DFT results

[PBEsol] NaLiTiTeO6 (R3, rhombohedral): energy of formation = -1.99 eV per atom
[r2SCAN+SOC] Y3SnTe2 (Immm, orthorhombic) (remark: doubtful: it includes the strain energy of another functional's geometry): energy of formation = -1.42 eV per atom